With PBEsol, we obtain for ordered In0.8Ga0.2P0.6As0.4 (#44) a Debye temperature (elastic) of 286.4 K.
With HSE06+D3(BJ), we obtain for a free-standing 2D crystal of PtSe4 (#14) (2-layer) (remark: doubtful) an electron affinity of 5.0 eV.